First-principles data

r2SCAN+rVV10 predicts that a single Fe atom adsorbed on Zn(0001) has a dTS(ad–Zn), shortest, lowest-barrier hop of 2.34 Å, an adatom height at the transition state of the easiest hop, relative to the clean surface's outermost atom of 1.70 Å, an atoms-in-molecules (AIM) charge at the saddle point of the minimum-barrier hop of 0.14 e and an abs(ms) of the adatom from Hirshfeld partitioning, saddle point of the lowest-barrier hop of 3.46 Bohr magnetons.